Relaxed structures from a DFT study of interstitial H near the interface of amorphous Al2O3 on ZnO(11-20)

They can include metastable forms and reference structures, such as a clean host or a free molecule. Learned potentials proposed many of the starting structures, and made any amorphous part.

A periodic cell (Al50HO139Zn64, charge -1), relaxed in r2SCAN:
254
Lattice="11.2082 0 0 0 10.4233 0 0 0 24.4161" pbc="T T T"
Zn 7.493 2.696 0.283
O 3.918 7.164 0.545
O 9.633 1.724 0.621
Zn 3.804 5.163 0.643
O 7.532 10.055 0.6
Zn 9.526 10.193 0.602
O 7.51 4.609 0.731
Zn 1.838 2.617 0.806
O 1.846 4.624 0.783
Zn 1.971 7.929 0.784
Zn 7.614 7.939 0.836
O 1.968 9.83 0.81
O 3.758 2.081 0.872
Zn 9.268 5.242 0.943
O 9.444 7.276 0.862
Zn 3.719 0.075 0.955
O 6.71 2.097 2.207
Zn 6.717 0.143 2.314
Zn 10.328 2.539 2.26
O 4.712 4.665 2.306
Zn 6.618 5.227 2.284
Zn 4.812 7.825 2.273
O 4.864 9.813 2.349
O 10.367 9.779 2.349
O 1.019 1.98 2.411
Zn 4.871 2.702 2.408
O 10.39 4.536 2.372
O 1.116 7.199 2.449
O 6.667 7.224 2.38
Zn 10.468 7.826 2.438
Zn 1.012 10.418 2.365
Zn 1.014 5.247 2.489
O 9.461 1.985 3.926
Zn 7.604 2.648 3.874
O 7.573 4.621 3.936
O 3.907 7.235 3.926
O 7.604 9.819 3.909
Zn 3.904 0.011 3.975
Zn 9.471 0.011 3.968
O 3.908 1.994 3.964
Zn 2.032 2.599 3.981
O 2.022 4.576 4.004
Zn 9.444 5.196 3.998
Zn 3.866 5.26 3.975
O 9.479 7.175 4.005
Zn 7.616 7.836 3.987
Zn 2.045 7.868 4.036
O 2.029 9.834 3.98
O 6.721 1.994 5.533
Zn 10.439 2.597 5.524
Zn 1.091 0.003 5.604
Zn 6.718 0.015 5.567
O 1.101 1.977 5.59
Zn 4.859 2.627 5.577
O 4.826 4.604 5.556
O 10.438 4.574 5.568
Zn 1.086 5.215 5.621
Zn 6.696 5.226 5.581
O 1.106 7.192 5.628
O 6.709 7.205 5.613
Zn 4.847 7.829 5.569
Zn 10.441 7.814 5.6
O 4.852 9.803 5.563
O 10.435 9.79 5.563
O 9.529 1.946 7.133
Zn 3.923 0.001 7.186
O 3.945 1.979 7.187
Zn 2.079 2.607 7.181
Zn 7.667 2.585 7.174
O 2.051 4.58 7.196
O 7.661 4.565 7.156
Zn 3.912 5.211 7.201
Zn 9.525 5.185 7.213
O 3.925 7.19 7.189
O 9.521 7.162 7.204
Zn 2.055 7.804 7.248
Zn 7.662 7.818 7.234
O 2.06 9.78 7.185
O 7.659 9.791 7.163
Zn 9.528 10.397 7.221
Zn 10.486 2.546 8.738
O 1.162 1.957 8.79
O 6.807 1.965 8.831
Zn 4.945 2.587 8.789
O 10.466 4.524 8.797
O 4.909 4.562 8.754
Zn 6.764 5.2 8.79
Zn 4.893 7.82 8.797
Zn 10.481 7.768 8.813
O 10.485 9.736 8.803
O 4.897 9.79 8.759
Zn 1.12 10.405 8.809
Zn 6.776 10.41 8.833
Zn 1.121 5.158 8.851
O 1.149 7.145 8.874
O 6.748 7.176 8.856
O 9.599 1.79 10.305
O 2.221 4.547 10.339
O 4.031 1.959 10.398
Zn 2.172 2.574 10.357
O 7.641 4.585 10.395
Zn 4.07 5.184 10.409
O 9.551 7.119 10.395
O 4 7.167 10.423
Zn 2.14 7.803 10.438
O 7.7 9.687 10.381
O 2.091 9.761 10.372
Zn 3.955 10.405 10.374
Zn 7.782 2.585 10.486
Zn 9.551 5.12 10.486
Zn 7.674 7.715 10.521
Zn 9.582 10.247 10.514
Zn 10.572 2.594 11.797
O 10.922 4.638 11.833
O 4.947 9.744 11.929
O 1.211 1.832 11.963
Zn 1.478 5.245 12.046
O 6.806 1.852 12.104
Zn 4.944 2.54 12.09
O 4.882 4.545 12.085
Zn 10.494 7.529 12.066
Zn 4.929 7.745 12.083
O 10.557 9.554 12.124
Zn 1.197 10.245 12.097
Zn 6.851 10.269 12.11
Zn 6.909 4.989 12.201
O 1.288 7.239 12.222
O 6.747 7.029 12.258
O 8.941 3.532 12.464
O 9.162 6.322 13.097
O 8.088 9.206 13.165
O 2.655 9.462 13.227
O 3.656 1.624 13.309
O 2.494 4.179 13.347
Al 2.09 2.443 13.434
Al 9.948 4.744 13.446
O 3.78 6.798 13.419
Al 7.881 2.532 13.475
Al 4.157 10.358 13.492
O 9.221 1.274 13.574
H 6.983 4.179 13.615
Al 4.028 5.026 13.629
Al 7.926 7.498 13.578
Al 2.328 7.798 13.603
Al 9.657 9.903 13.773
O 0.598 2.858 14.316
O 0.24 5.527 14.333
O 5.527 10.004 14.462
O 11.165 0.205 14.586
O 9.982 8.26 14.608
Al 10.428 1.875 14.762
O 6.898 1.947 14.88
O 9.406 3.696 14.906
O 4.843 4.11 14.881
Al 11.156 7.042 15.143
O 1.389 8.098 15.116
Al 1.279 4.319 15.336
Al 6.823 0.206 15.396
O 7.584 7.385 15.352
O 2.758 5.541 15.657
Al 1.032 9.835 15.727
O 8.563 10.057 15.684
O 2.464 0.32 15.847
Al 6.127 3.183 15.926
O 2.375 3.041 16.091
Al 9.02 8.135 16.196
Al 3.748 4.114 16.312
O 6.79 4.863 16.26
Al 6.393 6.579 16.412
O 4.989 7.671 16.373
O 10.049 1.86 16.512
Al 9.805 3.631 16.646
O 10.277 6.831 16.631
O 0.169 4.444 16.762
O 4.646 2.629 16.945
Al 3.122 1.519 16.956
Al 3.413 6.707 16.984
O 6.319 0.035 17.081
Al 9.47 0.28 17.124
O 11.045 9.749 17.184
O 7.23 2.757 17.371
O 4.428 5.312 17.546
O 1.677 6.724 17.713
Al 4.98 9.106 17.651
Al 7.326 4.584 17.938
Al 0.078 5.899 17.937
O 8.81 8.73 17.877
O 3.951 0.079 17.971
O 9.105 4.422 18.114
O 7.119 6.542 18.064
Al 6.959 1.259 18.226
O 3.759 7.908 18.387
O 2.097 1.557 18.544
O 8.631 0.769 18.618
Al 10.914 8.977 18.825
Al 7.563 8.031 18.917
O 2.721 4.101 19.005
Al 4.439 4.459 19.098
Al 2.233 7.608 19.125
Al 2.751 0.06 19.232
Al 1.26 3.014 19.18
O 10.67 7.237 19.169
O 6.103 9.042 19.166
O 6.196 4.141 19.274
O 0.299 4.694 19.327
O 1.5 9.199 19.29
O 10.806 2.332 19.392
Al 9.902 3.913 19.697
O 6.237 1.441 19.933
Al 9.62 1.238 20.12
O 10.292 9.913 20.221
O 8.587 2.757 20.334
Al 5.663 10.215 20.442
Al 6.914 3.1 20.539
O 2.134 6.614 20.506
O 8.118 7.675 20.548
Al 2.309 4.778 20.739
Al 9.772 6.905 20.666
O 3.86 10.242 20.698
O 4.162 4.705 20.856
O 9.443 5.18 20.919
O 1.647 3.054 20.968
O 6.846 4.348 21.837
O 10.991 7.592 21.801
O 6.596 9.628 21.844
O 10.098 1.155 22.005
Al 10.826 9.903 21.965
O 1.337 0.126 22.053
Al 7.076 7.757 22.139
Al 5.266 5.06 22.154
O 5.429 6.819 22.181
Al 1.572 7.085 22.158
Al 1.592 1.929 22.254
O 1.824 5.277 22.426
Al 3.099 10.085 22.368
Al 8.612 4.905 22.511
O 2.9 8.248 22.573
O 3.259 1.555 22.749
O 8.438 6.745 22.827
O 8.752 3.281 23.153
Al 10.086 2.244 23.406
Al 4.553 7.908 23.431
O 4.603 4.154 23.549
O 10.113 9.2 23.452
O 6.09 1.56 23.643
O 0.641 2.703 23.565
O 10.283 5.3 23.62
Al 10.185 7.34 23.571
O 4.485 9.793 23.6
Al 6.33 10.15 23.61
Al 4.519 2.377 23.692
Al 0.823 5.114 23.823
O 6.367 8.238 23.828
O 0.839 6.996 23.951

A periodic cell (Al50HO139Zn64, charge -1), relaxed in r2SCAN:
254
Lattice="11.2082 0 0 0 10.4233 0 0 0 24.4161" pbc="T T T"
Zn 7.53 2.711 0.254
O 3.961 7.166 0.516
O 9.679 1.737 0.594
Zn 3.836 5.167 0.619
O 7.565 10.056 0.585
Zn 9.56 10.205 0.584
O 7.543 4.621 0.713
Zn 1.875 2.622 0.799
O 1.875 4.623 0.774
O 9.473 7.287 0.832
Zn 2.007 7.925 0.773
Zn 7.639 7.94 0.807
O 2.006 9.826 0.816
Zn 3.753 0.083 0.926
O 3.795 2.091 0.85
Zn 9.304 5.254 0.934
O 6.728 2.104 2.187
Zn 6.734 0.148 2.291
Zn 10.345 2.542 2.254
O 4.727 4.671 2.299
Zn 6.636 5.229 2.265
O 6.686 7.227 2.349
Zn 4.83 7.828 2.258
O 4.881 9.818 2.338
O 10.382 9.787 2.342
O 1.038 1.984 2.395
Zn 4.888 2.705 2.4
O 10.405 4.54 2.378
O 1.13 7.201 2.433
Zn 10.483 7.831 2.421
Zn 1.031 10.419 2.354
Zn 1.033 5.25 2.478
O 3.904 1.997 3.946
O 9.472 1.992 3.926
Zn 7.612 2.651 3.857
O 7.577 4.624 3.929
O 3.91 7.234 3.903
O 7.61 9.82 3.891
Zn 3.902 0.013 3.954
Zn 9.476 0.014 3.957
Zn 2.026 2.602 3.984
O 2.016 4.582 4.019
Zn 9.454 5.194 4.007
Zn 3.867 5.258 3.967
O 9.485 7.175 3.982
Zn 7.621 7.835 3.965
Zn 2.047 7.866 4.029
O 2.027 9.835 3.982
Zn 6.705 0.01 5.537
O 6.707 1.992 5.504
Zn 10.42 2.6 5.549
Zn 1.075 0.006 5.596
O 1.084 1.983 5.591
Zn 4.842 2.623 5.569
O 4.808 4.602 5.567
O 10.416 4.577 5.605
Zn 1.071 5.212 5.64
Zn 6.683 5.224 5.566
O 1.096 7.19 5.614
O 6.696 7.202 5.582
Zn 4.835 7.828 5.554
Zn 10.43 7.813 5.586
O 4.838 9.803 5.552
O 10.419 9.794 5.567
Zn 7.644 2.587 7.141
O 7.637 9.777 7.136
O 3.905 1.976 7.167
O 9.51 1.957 7.173
Zn 2.034 2.602 7.205
O 2.016 4.578 7.24
O 7.623 4.564 7.16
Zn 3.883 5.207 7.21
O 3.904 7.183 7.165
O 9.495 7.156 7.176
Zn 2.037 7.807 7.238
Zn 7.635 7.8 7.214
O 2.028 9.784 7.186
Zn 3.893 10.419 7.167
Zn 9.501 10.402 7.22
Zn 9.497 5.178 7.263
O 6.729 1.937 8.764
O 1.122 1.96 8.821
Zn 4.873 2.591 8.777
Zn 10.445 2.555 8.809
O 4.818 4.568 8.819
Zn 6.698 5.178 8.79
O 1.116 7.144 8.844
O 6.705 7.155 8.832
Zn 4.841 7.795 8.799
Zn 10.459 7.784 8.773
O 4.842 9.77 8.751
O 10.441 9.758 8.819
Zn 1.086 10.404 8.813
Zn 6.718 10.377 8.782
O 10.418 4.529 8.872
Zn 1.073 5.161 8.889
O 7.644 4.506 10.35
O 9.537 7.099 10.327
O 7.674 9.698 10.331
O 9.552 1.835 10.402
O 3.964 1.969 10.388
Zn 7.705 2.531 10.369
Zn 2.093 2.59 10.419
O 3.92 7.136 10.4
O 2.03 9.725 10.37
Zn 3.874 10.405 10.351
O 1.994 4.568 10.513
Zn 3.877 5.156 10.461
Zn 7.674 7.725 10.463
Zn 2.053 7.755 10.46
Zn 9.549 10.266 10.541
Zn 9.517 5.12 10.592
O 4.904 9.764 11.887
O 1.238 1.792 12.028
O 6.803 1.863 12.038
Zn 10.548 2.411 12.003
Zn 6.792 5.11 12.038
Zn 10.438 7.614 12.025
Zn 4.837 7.768 12.041
Zn 6.796 10.257 12.041
Zn 4.905 2.52 12.066
O 4.877 4.532 12.085
Zn 1.161 10.226 12.114
O 10.444 4.35 12.166
O 6.671 7.103 12.175
O 1.197 7.166 12.217
O 10.509 9.587 12.162
Zn 1.055 5.104 12.295
O 9.127 6.512 12.943
O 8.055 9.28 13.127
O 7.918 4.165 13.241
O 2.641 9.419 13.169
O 3.688 1.609 13.319
O 9.324 1.503 13.37
O 2.456 4.151 13.35
O 3.734 6.784 13.38
Al 2.118 2.396 13.526
Al 7.793 2.452 13.454
Al 7.83 7.578 13.518
Al 4.128 10.33 13.483
Al 3.973 5.024 13.608
Al 2.275 7.764 13.562
Al 9.518 4.939 13.85
Al 9.583 9.884 13.894
O 0.643 2.781 14.395
O 0.237 5.519 14.361
O 5.506 9.97 14.427
O 11.113 0.186 14.584
Al 10.413 1.878 14.841
O 6.777 1.957 14.797
O 4.877 4.16 14.838
O 9.886 8.224 14.76
O 9.533 3.525 15.063
O 1.38 8.116 15.079
Al 11.175 7.05 15.169
O 7.354 7.431 15.236
Al 6.803 0.214 15.331
H 9.066 5.862 15.279
Al 1.278 4.282 15.35
O 8.573 10.4 15.448
O 2.759 5.542 15.679
Al 1.021 9.842 15.721
O 2.468 0.335 15.761
Al 6.149 3.181 15.918
O 2.466 3.022 16.012
O 6.803 4.836 16.227
Al 8.943 7.482 16.192
Al 3.787 4.139 16.285
Al 6.277 6.53 16.346
O 4.922 7.695 16.318
O 10.179 1.723 16.626
Al 9.954 3.481 16.79
O 10.533 6.811 16.765
Al 3.16 1.516 16.888
O 4.691 2.662 16.941
O 0.308 4.354 16.889
O 6.355 0.041 17.024
Al 9.456 0.055 17.042
Al 3.45 6.73 16.984
O 11.145 9.706 17.221
O 7.311 2.73 17.322
O 4.529 5.355 17.494
O 8.722 8.707 17.525
Al 5.045 9.12 17.605
O 1.813 6.762 17.798
O 3.982 0.071 17.886
Al 7.424 4.562 17.864
O 7.263 6.575 17.891
Al 0.243 5.897 18.01
O 9.184 4.404 18.139
Al 7.046 1.231 18.178
O 3.938 7.894 18.449
O 2.165 1.569 18.493
O 8.678 0.651 18.597
Al 7.644 8.083 18.791
O 2.784 4.127 18.923
Al 11.156 8.996 18.857
Al 4.511 4.464 19.043
Al 1.331 3.025 19.122
O 6.197 9.091 19.111
Al 2.864 0.115 19.212
O 6.281 4.177 19.213
O 10.734 7.294 19.193
Al 2.431 7.635 19.192
O 1.675 9.215 19.344
O 10.867 2.371 19.352
O 0.404 4.731 19.43
Al 9.972 3.933 19.727
O 6.301 1.464 19.879
Al 9.691 1.228 20.042
O 10.419 9.93 20.192
O 8.653 2.742 20.299
O 8.161 7.706 20.448
Al 5.758 10.241 20.407
Al 6.981 3.119 20.48
O 2.225 6.621 20.531
Al 2.334 4.78 20.69
Al 9.807 6.941 20.659
O 3.956 10.284 20.675
O 4.212 4.69 20.802
O 1.75 3.025 20.907
O 9.481 5.205 20.906
O 6.892 4.356 21.794
O 11.045 7.6 21.801
O 6.665 9.647 21.816
O 10.159 1.169 21.974
Al 10.894 9.927 21.956
O 1.401 0.144 22.051
Al 5.306 5.064 22.106
O 5.472 6.827 22.134
Al 7.118 7.778 22.073
Al 1.651 1.949 22.229
Al 1.621 7.076 22.165
Al 3.163 10.102 22.339
O 1.847 5.252 22.396
Al 8.651 4.924 22.49
O 2.948 8.263 22.554
O 3.312 1.569 22.736
O 8.493 6.783 22.753
O 8.79 3.295 23.126
Al 10.125 2.256 23.373
Al 4.601 7.912 23.402
O 10.176 9.219 23.442
O 0.683 2.75 23.527
O 4.65 4.17 23.519
O 6.137 1.569 23.628
O 10.308 5.314 23.606
Al 10.239 7.354 23.55
O 4.537 9.802 23.579
Al 6.378 10.157 23.586
Al 4.569 2.394 23.673
Al 0.85 5.076 23.794
O 6.415 8.241 23.782
O 0.89 6.978 23.94

A periodic cell (Al50HO139Zn64, charge -1), relaxed in r2SCAN:
254
Lattice="11.2082 0 0 0 10.4233 0 0 0 24.4161" pbc="T T T"
Zn 7.518 2.683 0.268
O 3.946 7.148 0.527
O 9.658 1.706 0.624
Zn 3.831 5.146 0.63
O 7.554 10.037 0.595
Zn 9.547 10.176 0.597
O 7.535 4.589 0.738
Zn 1.855 2.6 0.803
O 1.869 4.613 0.784
Zn 2 7.915 0.783
Zn 7.637 7.916 0.818
O 1.99 9.813 0.825
Zn 3.741 0.06 0.924
O 3.776 2.067 0.853
Zn 9.294 5.226 0.937
O 9.469 7.262 0.859
O 6.711 2.084 2.198
Zn 6.721 0.13 2.295
Zn 10.336 2.527 2.265
O 4.717 4.653 2.312
Zn 6.624 5.213 2.274
Zn 4.821 7.814 2.26
O 4.867 9.802 2.344
O 1.028 1.973 2.412
Zn 4.872 2.687 2.399
O 10.399 4.524 2.387
O 1.126 7.183 2.442
O 6.675 7.21 2.359
Zn 10.48 7.813 2.439
O 10.376 9.767 2.356
Zn 1.02 10.41 2.363
Zn 1.025 5.231 2.488
O 9.458 1.979 3.937
Zn 7.6 2.641 3.857
O 7.571 4.612 3.937
O 3.903 7.225 3.91
O 7.601 9.812 3.9
Zn 3.895 0.003 3.959
Zn 9.467 0.003 3.963
O 3.896 1.987 3.955
Zn 2.02 2.593 3.99
O 2.013 4.571 4.027
Zn 9.443 5.187 4.003
Zn 3.861 5.25 3.975
O 9.479 7.167 4.006
Zn 7.618 7.829 3.962
Zn 2.041 7.856 4.034
O 2.021 9.825 3.99
Zn 6.696 0.011 5.541
O 6.697 1.99 5.511
Zn 10.413 2.596 5.546
Zn 1.07 0.001 5.598
O 1.075 1.977 5.598
Zn 4.833 2.62 5.573
O 4.801 4.599 5.578
O 10.415 4.573 5.598
Zn 1.069 5.209 5.64
Zn 6.673 5.222 5.563
O 1.09 7.187 5.623
O 6.69 7.199 5.576
Zn 4.829 7.827 5.555
Zn 10.427 7.809 5.607
O 4.831 9.802 5.563
O 10.414 9.788 5.575
Zn 7.635 2.591 7.141
O 7.63 9.789 7.146
O 3.899 1.978 7.177
O 9.499 1.954 7.17
Zn 2.031 2.604 7.198
O 2.018 4.578 7.237
O 7.62 4.568 7.156
Zn 3.883 5.213 7.22
Zn 9.488 5.189 7.233
O 3.898 7.189 7.167
O 9.499 7.168 7.216
Zn 2.032 7.81 7.243
Zn 7.636 7.814 7.189
O 2.027 9.786 7.189
Zn 3.893 10.421 7.18
Zn 9.496 10.399 7.219
O 1.112 1.966 8.818
O 6.722 1.95 8.766
Zn 4.867 2.603 8.782
Zn 10.44 2.56 8.785
O 10.437 4.534 8.828
O 4.81 4.579 8.833
Zn 6.682 5.198 8.775
O 6.705 7.172 8.794
Zn 4.838 7.808 8.797
Zn 10.454 7.782 8.829
O 4.838 9.784 8.773
O 10.441 9.76 8.823
Zn 1.09 10.408 8.809
Zn 6.71 10.393 8.794
Zn 1.092 5.176 8.881
O 1.109 7.154 8.853
O 7.629 4.531 10.331
O 7.681 9.729 10.347
O 9.527 1.869 10.393
O 3.968 1.984 10.4
Zn 2.108 2.61 10.387
Zn 7.662 2.559 10.383
O 9.559 7.097 10.424
O 3.906 7.151 10.385
Zn 7.694 7.755 10.403
O 2.031 9.746 10.373
Zn 3.887 10.417 10.388
O 2.014 4.586 10.504
Zn 9.501 5.113 10.478
Zn 3.906 5.174 10.504
Zn 2.043 7.775 10.468
Zn 9.543 10.297 10.513
Zn 10.561 2.423 11.94
O 4.9 9.755 11.927
O 1.231 1.815 11.998
O 6.766 1.811 12.028
O 6.739 7.181 12.026
Zn 4.867 7.749 12.02
Zn 4.893 2.571 12.086
O 10.5 4.391 12.06
O 4.896 4.572 12.133
Zn 6.786 5.178 12.06
O 10.466 9.622 12.149
Zn 1.145 10.241 12.097
Zn 6.803 10.187 12.081
O 1.154 7.228 12.225
Zn 10.345 7.614 12.169
Zn 1.14 5.167 12.268
O 7.99 4.077 13.065
O 2.612 9.472 13.179
O 3.688 1.617 13.311
O 2.508 4.177 13.342
O 9.068 6.516 13.252
O 3.714 6.82 13.318
O 8.004 9.273 13.311
O 9.321 1.513 13.407
Al 7.755 2.402 13.405
Al 2.136 2.43 13.468
Al 2.285 7.806 13.544
Al 4.126 10.341 13.52
Al 9.587 4.851 13.6
Al 4.012 5.089 13.728
Al 7.609 7.504 13.683
Al 9.64 9.935 13.849
H 6.279 6.434 14.243
O 0.67 2.875 14.335
O 0.266 5.56 14.296
O 5.496 9.966 14.482
O 11.155 0.31 14.552
O 10.157 8.383 14.695
O 6.9 1.887 14.844
Al 10.461 1.99 14.787
O 4.923 4.039 14.838
O 9.539 3.716 14.993
Al 0.035 7.068 15.144
O 1.478 8.113 15.117
Al 1.342 4.328 15.303
Al 6.858 0.122 15.368
O 7.736 7.652 15.52
O 2.906 5.533 15.551
O 2.479 0.363 15.743
Al 1.041 9.864 15.654
O 8.676 10.233 15.656
Al 6.199 3.157 15.923
O 2.436 3.053 16.085
O 6.894 4.844 16.203
Al 6.491 6.593 16.192
Al 3.837 4.073 16.287
Al 9.217 8.197 16.267
O 5.04 7.653 16.363
O 10.197 1.93 16.556
O 10.395 6.837 16.646
Al 9.921 3.677 16.712
O 0.282 4.482 16.766
Al 3.168 1.497 16.911
O 4.711 2.578 16.918
Al 3.524 6.691 16.967
Al 9.576 0.386 17.116
O 11.089 9.765 17.14
O 6.395 10.411 17.064
O 7.293 2.743 17.346
O 4.471 5.257 17.524
Al 5.045 9.062 17.63
O 1.787 6.683 17.679
O 3.973 0.023 17.886
Al 7.374 4.639 17.904
Al 0.188 5.897 17.95
O 7.164 6.539 17.979
O 8.963 8.738 17.955
O 9.159 4.435 18.139
Al 7.017 1.241 18.192
O 3.841 7.873 18.409
O 2.151 1.53 18.508
O 8.697 0.786 18.602
Al 10.894 8.959 18.787
Al 7.619 7.993 18.874
O 2.776 4.067 19.009
Al 4.489 4.443 19.091
Al 2.289 7.592 19.1
O 6.173 9.027 19.145
Al 2.795 0.019 19.174
Al 1.325 2.98 19.176
O 6.254 4.141 19.247
O 10.759 7.207 19.174
O 1.529 9.175 19.235
O 0.368 4.67 19.332
O 10.862 2.316 19.392
Al 9.964 3.902 19.71
O 6.293 1.426 19.901
Al 9.672 1.225 20.124
O 10.336 9.9 20.216
O 8.647 2.747 20.344
Al 5.722 10.198 20.413
Al 6.969 3.093 20.502
O 2.171 6.597 20.485
O 8.161 7.631 20.52
Al 2.347 4.759 20.725
Al 9.827 6.888 20.651
O 3.91 10.222 20.651
O 4.207 4.689 20.849
O 9.512 5.166 20.929
O 1.693 3.027 20.967
O 6.894 4.328 21.821
O 11.028 7.593 21.796
O 6.64 9.611 21.826
O 1.382 0.096 22.042
O 10.142 1.133 22.008
Al 10.869 9.874 21.957
Al 5.313 5.039 22.143
Al 1.613 7.074 22.134
Al 7.116 7.736 22.113
Al 1.631 1.898 22.246
O 5.472 6.797 22.168
Al 3.15 10.065 22.323
O 1.857 5.266 22.415
Al 8.655 4.89 22.501
O 2.946 8.23 22.546
O 3.305 1.529 22.724
O 8.474 6.73 22.82
O 8.798 3.273 23.163
Al 10.124 2.221 23.408
Al 4.589 7.888 23.411
O 4.645 4.138 23.543
O 10.145 9.186 23.453
O 6.123 1.542 23.637
O 0.681 2.66 23.566
O 10.323 5.293 23.627
Al 10.217 7.33 23.566
O 4.52 9.775 23.581
Al 6.364 10.131 23.592
Al 4.551 2.36 23.676
Al 0.863 5.123 23.819
O 6.402 8.222 23.807
O 0.878 6.994 23.938
